A (10-10)-oriented surface of Ba2 In1 Pt4 Sn1 (P-3m1) (8.0 Å film) was studied in r2SCAN+SOC, where its calculated Eg equals 0.00 eV.
Within r2SCAN+D3(BJ), a neutral Zr vacancy defect (VZr) in Ga1 Si1 Zr4 (I422) (24-atom cell, from the pure elements) is found to have a formation energy of 4.37 eV.
A neutral Br vacancy defect (VBr) in Br2 I1 K1 (R-3m) (28-atom cell, from the pure elements) was studied in DFT (PBEsol), where its formation energy equals 1.56 eV.
Within HSE06+D3, a nanosheet of S1 Te1 W1 (R3m) (4 layers) (remark: doubtful) is found to have a VBM depth below vacuum of 3.91 eV.
A (100)-oriented surface of B2 Ir1 Pt2 (C2/m) (12.1 Å film) was studied in PET-OMat-S (machine-learned potential), where its specific surface energy equals 1.69 J/m².
Al on the Co site (AlCo) in C15 TaCo2 (1 in 16) was studied in DFT (PBEsol), where its substitutional energy equals -0.67 eV.
A nanosheet of In1 S4 Tl5 (C2/m) (2 layers) was studied in r2SCAN+rVV10, where its VBM depth below vacuum equals 4.77 eV.
Within DFT (PBEsol), a (10-10)-oriented surface of Ga1 La1 Ni2 (P6_3/mmc) (7.2 Å film) (remark: doubtful) is found to have an average DOS within approximately ±0.2 eV of the Fermi level of 0.628 states/eV per atom.
Within SevenNet-l3i5 (machine-learned potential), a neutral Ni-on-Cu antisite (NiCu) in Co3 Cu1 Ni3 (P6_3/m) (28-atom cell, from the pure elements) is found to have a formation energy of -0.25 eV.
Within DFT (r2SCAN), IrRh5Pt2Al8 (Fmmm) is found to have a formation energy from the elements of -1.10 eV per atom.
Within hybrid DFT (HSE06), Fe substituting for Co (next to 4 Co and 8 Pt) in Co5Pt3Pd2 (P4/mmm) (20% Fe) is found to have an average DOS within approximately ±0.4 eV of the Fermi level of 0.423 states/eV per atom, a spin polarization ratio near the Fermi energy of -49.90 %, a total magnetic moment per cell of 13.51 μB and a maximum atom-resolved spin moment of 3.422 μB.
Within r2SCAN+rVV10, a Be substitutional (BeCr) in Cr (Im-3m) (1 in 32) is found to have an average DOS within approximately ±0.4 eV of the Fermi level of 0.624 states/eV per atom.
Within hybrid DFT (HSE06), Be1 Cd1 Hg3 S5 (P1) is found to have a density ρ of 6.387 g/cm^3, a mean nearest-neighbour (NN) spacing of 2.337 angstrom, a cell parameter a of 5.711 angstrom, a b-axis length of 6.951 angstrom, a c lattice constant of 6.958 angstrom and an average bond length from Cd to its 4 closest atoms of 2.548 angstrom.
Al1 Cu4 (P-3m1) was studied in hybrid DFT (HSE06), where its average DOS within approximately ±0.2 eV of the Fermi level equals 0.218 states/eV per atom.
Zr2Ti2VN5 (I4mm) was studied in PET-OMat-S (machine-learned potential), where its C44 equals 104.2 GPa, its νH equals 0.270, its isotropic aggregate VP equals 8.232 km/s, its S-wave velocity of the polycrystalline material equals 4.619 km/s and its ΘD (elastic) equals 695.5 K.
Within vdW-DF2, the (110) surface of Mg4AgGa5 (P4/mmm) (8.4 Å film) (remark: doubtful: it includes the strain energy of another functional's geometry) is found to have a specific surface energy of 0.34 J/m².
A (11-20)-oriented surface of Cr1 La2 O6 Zn1 (R-3) (5.5 Å film) was studied in DFT (PBEsol), where its EA equals 3.46 eV.
Ag on the Cu site (AgCu) in Cu2 In1 Mg1 (P6_3/mmc) (1 in 12) was studied in DFT (r2SCAN), where its substitutional energy equals 0.08 eV.
A neutral Ru interstitial (Ru_i) in Ba1 O6 Ru1 Sb1 (P312) (27-atom cell, from the pure elements) was studied in DFT (r2SCAN), where its formation energy equals 2.43 eV.
Within DD-PBE0, a neutral Li interstitial in RbHgTlCl6 (P312) (27-atom cell) (remark: doubtful) is found to have a total magnetic moment per cell of 1 μB.
Within WC, the (001) surface of Ag2SO3 (P21/c) (4.7 Å film) (remark: doubtful: it includes the strain energy of another functional's geometry) is found to have a specific surface energy of 0.33 J/m².
Within GAM, MnNiSe2S2 (Cm) is found to have an average DOS within approximately ±0.4 eV of the Fermi level of 0.470 states/eV per atom, a spin polarization ratio near the Fermi energy of 2.05 % and a maximum atom-resolved spin moment of 3.243 μB.
Within rev-vdW-DF2, a (110)-oriented surface of Al4 Ni1 Pt1 Ru2 (P4/mmm) (10.6 Å film) (remark: doubtful: it includes the strain energy of another functional's geometry) is found to have a specific surface energy of 2.09 J/m².
Fe1 Pt12 V3 (P4/mmm) was studied in vdW-DF-cx (remark: doubtful: it includes the strain energy of another functional's geometry), where its formation energy from the elements equals -0.38 eV per atom.